Calculated properties

r²SCAN+rVV10 run on polar orthorhombic Hf0.5Zr0.5O2 with Ti substituting for 6.25% of the cations, (111) film, +1% biaxial strain, Hf15Zr15Ti2O64 SQS cell, homogeneous polarization switching via the tetragonal phase finished: cell volume per cation at the saddle point = 33.59 Å3, calculated VBM–CBM gap (at the transition state) = 3.61 eV
r²SCAN+rVV10 run on monoclinic (P21/c) Hf0.5Zr0.5O2 with Ga on 12.5% of the cation sites and compensating vacancies on 3.12% of the O sites, clamped to the polar phase's (111) plane at -2% biaxial strain, in its own lowest orientation, one quasi-random Hf14Zr14Ga4O62 cell (remark: the monoclinic phase is strongly distorted) finished: cell volume divided by the number of cation sites = 34.10 Å3, in-plane film stress, averaged over the two in-plane directions (tensile > 0) = -1.6 GPa
r²SCAN+rVV10 run on antipolar orthorhombic (Pbca) ZrO2 with Be on 3.12% of the cation sites and compensating vacancies on 1.56% of the O sites, stress-free, one quasi-random Zr31BeO63 cell finished: cell volume divided by the number of cation sites = 33.67 Å3
r²SCAN+rVV10 run on polar orthorhombic (Pca21) Hf0.5Zr0.5O2 with Gd on 3.12% of the cation sites, Ga on 3.12% of the cation sites and compensating vacancies on 1.56% of the O sites, stress-free, one quasi-random Hf15Zr15GdGaO63 cell, uniform polarization reversal with the polar and spacer layers swapping roles (remark: 4f levels left out) finished: cell volume per cation at the saddle point = 33.67 Å3, calculated VBM–CBM gap (at the transition state) = 4.18 eV
r²SCAN+rVV10 run on Hf0.5Zr0.5O2 (polar orthorhombic Pca2₁) doped with Mg on 3.12% of the cation sublattice and charge-balanced by vacancies on 1.56% of O sites, (001) film with εxx = εyy = -2% in the film plane, one Zr16Hf15MgO63 SQS supercell, homogeneous reversal via space group Pbcm, O atoms traversing the cation planes finished: cell volume per cation at the saddle point = 32.43 Å3, calculated VBM–CBM gap (at the transition state) = 3.89 eV
r²SCAN+rVV10 run on polar orthorhombic (Pca21) Hf0.5Zr0.5O2 with Lu on 6.25% of the cation sites and Ta on 6.25% of the cation sites, zero stress, single Hf14Zr14Lu2Ta2O64 SQS, lowest-energy unconstrained switching path found, 32 f.u. reversed finished: cell volume per cation at the saddle point = 33.61 Å3, calculated VBM–CBM gap (at the transition state) = 4.32 eV
r²SCAN+rVV10 run on layered hexagonal phase of GaN with an yttrium cation fraction of 33.3%, constrained to stay flat, on a wurtzite-phase (0001) template at -3% epitaxial strain, single quasirandom Ga32Y16N48 supercell finished: cell volume divided by the number of cation sites = 27.72 Å3, axial ratio = 1.788, in-plane film stress, averaged over the two in-plane directions (tensile > 0) = -9.4 GPa
r²SCAN+rVV10 run on wurtzite ZnO with Mg on 33.3% of the cation sites, (0001) film at -2% biaxial strain, one quasi-random Zn32Mg16O48 cell, uniform polarization reversal through the layered hexagonal structure finished: cell volume per cation at the saddle point = 21.79 Å3, transition-state c/a ratio = 1.574, calculated VBM–CBM gap (at the transition state) = 2.14 eV